* cubic Ge [Fd-3m], substitutional Al on the Ge site at the (111) intrinsic stacking fault, defect charge 0, associated charge carrier included, high-doping limit: r2SCAN (VASP) Bader charge of Al at the site nearest the fault plane 1.8 e, d_min(Al–Ge) at the site closest to the fault plane 2.462 Å, off-center displacement of Al at the site closest to the fault plane 0.01 Å, Q_Bader(Al), far from the fault 1.8 e, d_min(Al–Ge) far from the fault 2.453 Å, distance of the Al atom from its ideal site in the bulk-like region far from the fault 0.00 Å
* (0001)-oriented α-Al2O3 with its surface hydroxylated to 15.3 bridging OH per nm², surface Al atom (bonded to 5 O; 1.4 Å below the adsorbate-free surface's top heavy atom) beside the adsorbed product of the step O-H* + MoCl5 → O-MoCl4* + HCl, at a coverage of 0.73/nm²: r2SCAN on r2SCAN+rVV10 geometries (remark: the product may have lower forms) ground-state q_Bader(Al) 2.50 e, Al Bader charge (core-hole state, incl. hole charge) 2.97 e
* individual Al atom on a free-standing 1H-WS2 membrane with a defect cut from its upper face by removing one W and three S atoms bonded to it, binding site reached from above the sheet: r2SCAN+rVV10 Bader charge of Al 1.97 e, Hirshfeld spin moment of Al 0.06 μ_B, net magnetic moment (spin) 1 μ_B, closest Al–S distance 2.27 Å, closest Al–W distance 2.71 Å
* trigonal Nb2N [P-31m], vacancy-mediated migration of Al, replacing niobium, with a niobium-site vacancy as its partner: r2SCAN QTAIM (Bader) net atomic charge of Al at the saddle point 1.34 e, local magnetic moment on Al in the transition state 0.0 μ_B, transition-state relaxation volume -4.6 Å^3, d_min(Al-N) at the TS 2.04 Å, d_min(Al-Nb) at the TS 2.65 Å
* RuAl(110) (clean surface), surface Al atom (bonded to 6 Ru and 2 Al, and to N and Si of the adsorbate; 0.2 Å above the adsorbate-free surface's top heavy atom) beside reacted SiH2(NMe2)2 (split into C4H12N2Si (on Al and Ru) and 2 × H (on Ru)), at a coverage of 1.00/nm²: r2SCAN on r2SCAN+rVV10 geometries (remark: other products may be lower) ground-state q_Bader(Al) 1.92 e, Al Bader charge (core-hole state, incl. hole charge) 0.61 e
* tetragonal WSi2 [I4/mmm], vacancy-mediated migration of Al, replacing silicon, with a silicon-site vacancy as its partner: r2SCAN QTAIM (Bader) net atomic charge of Al at the saddle point 2.05 e, local magnetic moment on Al in the transition state 0.0 μ_B, transition-state relaxation volume 1.6 Å^3, d_min(Al-Si) at the TS 2.56 Å, d_min(Al-W) at the TS 2.64 Å
* InGaZnO4 [P2/m], Al on Zn's site next to a vacancy of In, Ga and Zn ordered in rows, charge -2, on the In site with 6 O at 2.15 to 2.21 Å, atom: Al with 4 O at 1.75 to 1.83 Å, part of the defect: r2SCAN Al Bader charge q (ground state) 2.49 e
* NiAl(110) (clean surface), surface Al atom (bonded to 6 Ni and 3 Al, and to Cl and W of the adsorbate; 0.1 Å above the adsorbate-free surface's top heavy atom) beside reacted WCl6 (split into Cl4W (on Al and Ni) and 2 × Cl (on Al and Ni)), at a coverage of 1.08/nm²: r2SCAN on r2SCAN+rVV10 geometries (remark: other products may be lower) ground-state q_Bader(Al) 1.75 e, Al Bader charge (core-hole state, incl. hole charge) 0.25 e